| Compound | Symmetry | System | Theory | Remark | Result | measured |
|---|---|---|---|---|---|---|
| Na2Li2PtO4 | C2/m | - | mBEEF | doubtful: the cell isn't fully relaxed | reciprocal of the direction-averaged inverse hole effective mass 2.456 m_e | - |
| V3Cu | Cmmm | at 5 GPa | HSEsol | - | average volume per atom 12.1 Å³/atom | - |
| NaBaScWO6 | F-43m | - | BLYP | - | formation energy -3.04 eV atom⁻¹ | - |
| Hf2ZrNbN4 | P-6m2 | - | r²SCAN | - | density of states within about 0.2 eV of the Fermi energy 0.357 states/eV per atom | - |
| NiCuTe | F-43m | (001) biaxial strain, ε∥ = -3%, ε⊥ = 0 | HISS+SOC | - | density of states within about 0.2 eV of the Fermi energy 0.334 states/eV per atom; mean Fermi speed 8.792 10⁵ m/s; energy relative to the unstrained structure 23.88 meV/atom; ⟨σ∥⟩ (tension positive) -8.546 GPa | - |
| NbTa5C6 | P-3m1 | - | r²SCAN | - | density of states within about 0.4 eV of the Fermi energy 0.312 states/eV per atom | - |
| NaCu2VSe4 | P-42m | on the lattice of AgCu2VSe4 | HSE | - | computed minimum vertical band gap 2.106 eV | - |
| Te | P3121 | +1% uniaxial strain along [0001], other dimensions held | WC | - | computed band gap 0.37 eV | unstrained Te (P3121): band gap 0.33 eV (298 K) |
| HgZn2S2Te | P3m1 | - | QSGW | - | computed band gap 1.21 eV | - |
| monoclinic zirconium(IV) molybdate | C2/c | -2.25% uniaxial deformation along [001], cell otherwise fixed | r²SCAN | - | static k value 12.7 | - |
| SbAu3 | Pmmn | - | GGA-PBEsol | - | average volume per atom 19.4 Å³/atom | - |
| AuRhCu2 | P4/mmm | - | r²SCAN | - | theoretical density 13.09 g/cm^3; average nearest-neighbor distance ⟨dNN⟩ 2.607 Å; a-axis lattice constant 4.101 Å; lattice constant c 3.220 Å; average distance from the Rh site to its 12 nearest neighbors 2.704 Å | - |
| HfZr3I8 | R3m | - | SevenNet-0+D3(BJ) (machine-learned potential) | - | average volume per atom 31.5 Å³/atom | - |
| LiLu2RuO6 | P21/c | -2.4% uniaxial strain along [010], other dimensions held | HSE | - | magnetic moment per atom 0.30 Bohr magnetons per atom | - |
| InGa2AlO6 | R-3 | - | r²SCAN | without LO-TO splitting | ω_max(Γ) 700 cm⁻¹ | - |
| MgZn2SeTe2 | P3m1 | +3.6% axial strain in the [0001] direction | revTPSS | - | computed band gap 0.63 eV | - |
| CsMg2Cd2P3 | R-3m | - | r²SCAN+rVV10 | - | average volume per atom 25.1 Å³/atom | - |
| Ge2N2O | Cmc21 | +3% uniaxial strain along [010], other dimensions held | HSE | - | computed band gap 4.31 eV | - |
| Sn2OBr2 | C2/m | - | HSE06+BSE | - | index of refraction at 589 nm (excitons included) 2.732 | - |
| KLaTi2O6 | C2/m | +1% axial strain in the [010] direction | r²SCAN | - | computed band gap 3.98 eV | - |
| RuCuAl6 | Fm-3m | - | r²SCAN | without LO-TO splitting | ω_max(Γ) 400 cm⁻¹ | - |
| Hf3TaCN3 | Immm | - | r²SCAN+SOC | - | formation energy -1.55 eV atom⁻¹ | - |
| Rb2PN5 | Fmmm | - | PBEsol+D3(BJ) | doubtful: it includes the strain energy of another functional's geometry | energy relative to the composition-weighted average of RbN3 and RbP3 in their I4/mcm forms 118.2 meV/atom | - |
| CaPtGa2Sn | Fmm2 | - | GGA-PBEsol | - | density of states within about 0.4 eV of the Fermi energy 0.368 states/eV per atom; highest Γ-point phonon frequency of the simulation cell 220.9 cm⁻¹ | - |
| LiAuH2 | R-3m | -1.5% axial strain in the [0001] direction | optB88-vdW | - | average volume per atom 10.6 Å³/atom | - |
| NaAuBaTeSe | P2 | -2.4% axial strain in the [010] direction | GGA-PBEsol | - | lowest ω_opt(Γ) (< 0 if imaginary) 35.78 cm⁻¹; orientationally averaged electronic relative permittivity εr,∞ 6.324; directionally averaged long-wavelength refractive index 2.515 | - |
| PtAlSi | F-43m | - | DFT-LDA | - | formation energy -0.78 eV atom⁻¹ | - |
| CsK3H4 | I4/mmm | 4.5 GPa | r²SCAN | - | relative change in volume ΔV/V0 -20.38 % | - |
| InGa3As2Sb2 | R3m | +3% biaxial strain in the (11-20) plane, other dimensions held | r²SCAN0+SOC | - | ⟨σ∥⟩ (tension positive) 4.201 GPa | - |
| TiHfC2 | R-3m | - | GGA-PBEsol | - | average volume per atom 11.1 Å³/atom | - |
| CaAg2SiSe4 | I222 | - | MACE-MPA-0 (machine-learned potential) | doubtful: it relaxed to a cell whose proportions differ from the given one's by over 8% | average volume per atom 24.5 Å³/atom | - |
| WIr4Al3 | P4/mmm | - | r²SCAN+SOC | - | formation energy -0.80 eV atom⁻¹ | - |